Calculated properties

baddeleyite-type HfO2, W_i, charge +1, spin 1/2, about C1 symmetry, nucleus: W with 6 O at 2.09 to 2.21 Å and 4 Hf at 2.59 to 2.84 Å, part of the defect and with the most spin; hybrid DFT (HSE06) (remark: transition-metal guests' couplings missed their lab check; much of the isotropic part may be the PAW potential's error; the PAW potential made test molecules' isotropic parts too large; the orbital term is left out, and may be large; the isotropic part lacks core polarization; in a test radical the isotropic part was over 25% off the all-electron value); isotropic component of the ¹⁸³W hyperfine interaction: 243 MHz
InGaZnO4 (P2/m), W_In–v_In complex, Ga and Zn ordered in rows, charge +1, spin 1/2, on the In site with 6 O at a mean 2.19 Å and the In site with 6 O at a mean 2.19 Å, about C1 symmetry, nucleus: W with 6 O at 1.80 to 2.17 Å, part of the defect, 5.23 Å from the atom with the most spin; DD-PBE0 on HSE06 geometries (remark: transition-metal guests' couplings missed their lab check; the PAW potential made test molecules' isotropic parts too large; the isotropic part lacks core polarization); isotropic component of the ¹⁸³W hyperfine interaction: -0.03 MHz
rutile (TiO2), W_Ti, charge +1, spin 1/2, about D2h symmetry, nucleus: W with 6 O at 1.91 to 1.98 Å, part of the defect and with the most spin; hybrid DFT (HSE06) (remark: transition-metal guests' couplings missed their lab check; much of the isotropic part may be the PAW potential's error; the PAW potential made test molecules' isotropic parts too large; the orbital term is left out, and may be large; the isotropic part lacks core polarization; in a test radical the isotropic part was over 25% off the all-electron value); isotropic component of the ¹⁸³W hyperfine interaction: -106 MHz
4H-SiC (P63mc), W_Si, 4H polytype, charge -1, spin 3/2, on the hexagonal site of Si, about C3v symmetry, nucleus: W with 4 C at 2.03 to 2.09 Å, part of the defect and with the most spin; DD-PBE0 on HSE06 geometries (remark: transition-metal guests' couplings missed their lab check; much of the isotropic part may be the PAW potential's error; the PAW potential made test molecules' isotropic parts too large; the orbital term is left out, and may be large; the isotropic part lacks core polarization); isotropic component of the ¹⁸³W hyperfine interaction: -66.4 MHz